Task: estimate the r2SCAN meta-GGA result for NbCuAl (Amm2).
Answer: mean Bader basin volume (Nb) 16.6 Å³, mean Bader basin volume (Cu) 15.9 Å³ and mean Bader basin volume (Al) 10.9 Å³

Q: What does r2SCAN meta-GGA give for orthorhombic Sn3TlSr4 (Pmm2, no. 25)?
A: The interband ε2 (3 eV) is 9.9 and the interband ε2 (5 eV) is 5.0.

Task: estimate the r2SCAN shifted to the HSE06 gap result for monoclinic OsLi5O5 (C2/m, no. 12).
Answer: refractive index at 589 nm (nearly perpendicular to the bc plane) 2.05, refractive index at 589 nm (at 9° from c) 2.14 and refractive index at 589 nm (along b) 2.95

Task: estimate the r2SCAN+rVV10 shifted to the HSE06 gap result for monoclinic C4H10Hg2O6P2 (P21/c, no. 14).
Answer: onset of direct absorption at 1 per μm 4.66 eV, theoretical onset above band gap 0.15 eV, onset of direct absorption at 10 per μm 4.67 eV, direct absorption at 589 nm 0.00 per μm and efficiency of an ideal solar cell 0.5 μm thick by direct absorption 0.0 %

Task: estimate the r2SCAN shifted to the HSE06 gap result for rhombohedral RhHoSr3O6 (R-3c, no. 167).
Answer: refractive index at 589 nm (across c) 2.04 and refractive index at 589 nm (along c) 2.16

Task: estimate the r2SCAN meta-GGA result for Ti8PtCu3 (P4/mmm).
Answer: states at the Fermi level 0.42 per eV per atom

Q: What does r2SCAN meta-GGA give for rhombohedral Pd9Sc2Sr (R-3m, no. 166)?
A: The resistivity times mean free path along worst axis is 24.7 ×10⁻¹⁶ Ω m².

Task: estimate the r2SCAN meta-GGA result for monoclinic MnCoS4 (P21/c, no. 14).
Answer: elastic constant (C46) -6.8 GPa

Q: What does HSE06 hybrid DFT give for monoclinic HfCu2Te2S (C2/m, no. 12)?
A: The theoretical band gap is 1.01 eV.

Task: estimate the r2SCAN meta-GGA result for tetragonal AgPtMg2Ba (I4mm, no. 107).
Answer: resistivity times mean free path along worst axis 17.4 ×10⁻¹⁶ Ω m²

Q: What does r2SCAN meta-GGA give for orthorhombic Zn4Y2LaSi4 (Immm, no. 71)?
A: The states at the Fermi level per eV per atom of its element (La 5d) is 0.58, the states at the Fermi level per eV per atom of its element (La 4f) is 0.056, the states at the Fermi level per eV per atom of its element (Y 4d) is 0.58, the states at the Fermi level per eV per atom of its element (Zn 3d) is 0.013 and the states at the Fermi level per eV per atom of its element (Si 3p) is 0.16.

Task: estimate the r2SCAN meta-GGA result for rhombohedral Co3CrHf2 (R-3m, no. 166).
Answer: unscreened plasma energy of free electrons 3.43 eV, lowest plasmon 18.01 eV, plasmonic quality −ε1/ε2 at 633 nm 0.03, sunlight absorbed by an opaque piece 39 %, daylight through a 10 nm film 16 % and width of hyperbolic range 0.00 eV